Computed values

ordered BiSbSe1.5Te1.5 (P2/m, No. 10), 2D sheet, 2 layers | r2SCAN meta-GGA | ionization potential: 5.3 eV
orthorhombic AlGdO3, (100) slab, 5.3 Å film | r2SCAN meta-GGA | ionization potential: 5.8 eV
Sn2CaK2S4 (C2/m, No. 12), (100) slab, 6.5 Å film | HISS | ionization potential: 4.8 eV
double perovskite WMgCa2O6, (010) slab, 11.1 Å film | GAM | ionization potential: 5.5 eV
Mn2GeBr6 (C2/m), sheet, 2 layers | HSE06 hybrid DFT | ionization potential: 6.8 eV
MgCsI3 (P6_3/mmc, No. 194), (10-10) slab, 7.0 Å film | sX-LDA | ionization potential: 6.0 eV
AuBa2O2I (R-3m, No. 166), (11-20) slab, 4.3 Å film | sX-LDA | ionization potential: 4.8 eV
Fr2KAlCl6 (Fm-3m), (110) surface, 11.2 Å film | r2SCAN meta-GGA | ionization potential: 6.6 eV
Tl2CaBr4 (C2/m, No. 12), (100) slab, 6.1 Å film | HSE06 hybrid DFT | ionization potential: 6.8 eV
CsPb2F5 (I4/mmm), (100) surface, 11.8 Å film | HSEsol (remark: doubtful: the cell's symmetry or starting geometry may have kept it from a lower structure) | ionization potential: 5.8 eV
ordered ReS0.5Se0.5Te, 2D sheet | r2SCAN meta-GGA | ionization potential: 5.2 eV
ordered Mg0.25Cd0.75S0.75Se0.25 (P3m1, No. 156), (11-20) slab, 6.2 Å film | HSE06 hybrid DFT | ionization potential: 6.5 eV
ZrTl4Te4 (C2/m, No. 12), (110) slab, 4.0 Å film | HSE06 hybrid DFT | ionization potential: 4.6 eV
SiP2, Ge_P (site 2 of 4) in a sheet, 1 in 32 | DFT (PBEsol) | ionization potential: 5.1 eV
Zn2BeTe3 (Imm2, No. 44), (100) slab, 4.2 Å film | r2SCAN meta-GGA | ionization potential: 5.7 eV
K3NbO2S2 (Fmm2), (110) surface, 6.9 Å film | DFT (PBEsol) | ionization potential: 5.3 eV
YBr3 (R-3, No. 148), 2D sheet, 3 layers | r2SCAN+D3(BJ) | ionization potential: 7.8 eV
ReMoTaS6, Mo_S^0 (next to 1 Re and 2 Ta) in a sheet, 27-atom cell | DFT (PBEsol) (remark: doubtful) | ionization potential: 4.8 eV
Mg2Zn3Se4Te (R3m), (11-20) surface, 4.1 Å film | HSEsol+SOC | ionization potential: 6.5 eV
NbBiBa2O6 (C2/m, No. 12), (010) slab, 12.0 Å film | r2SCAN+rVV10 | ionization potential: 5.2 eV
InGaS2Se (Cmc21), sheet, 3 layers | r2SCAN+D3(BJ) | ionization potential: 6.7 eV
Hf5S8Se2, sheet | DFT-LDA | ionization potential: 6.3 eV
SnPbS2 (P2_1/c, No. 14), 2D sheet, 2 layers | BEEF-vdW | ionization potential: 4.6 eV
K2CaBr4 (C2/m), (100) surface, 12.2 Å film | r2SCAN+D3(BJ)-ATM | ionization potential: 6.4 eV
ordered SnS0.5Se1.5 (Pmn2_1, No. 31), 2D sheet, 1 layer | r2SCAN+rVV10 (remark: doubtful) | ionization potential: 6.4 eV
BiCuS2 (R-3m, No. 166), (11-20) slab, 10.4 Å film | HSE06 hybrid DFT | ionization potential: 5.4 eV
Pt2HfSe3Te3 (Cm, No. 8), 2D sheet, 2 layers | r2SCAN meta-GGA | ionization potential: 4.8 eV
ordered W0.2Mo0.8S0.8Se1.2, 2D sheet | optB86b-vdW (remark: doubtful) | ionization potential: 5.8 eV
CdCa2Sb2 (Pnma, No. 62), (010) slab, 9.2 Å film | HSE06 hybrid DFT | ionization potential: 4.3 eV
SnLa2MgO6 (R-3, No. 148), (11-20) slab, 5.7 Å film | HSE06 hybrid DFT | ionization potential: 6.7 eV
Pb3Mg2S3Se2 (R-3m, No. 166), (11-20) slab, 6.0 Å film | DFT (PBEsol) | ionization potential: 4.5 eV
MgZn2S3 (Imm2), (010) surface, 5.8 Å film | HSE06 hybrid DFT | ionization potential: 7.1 eV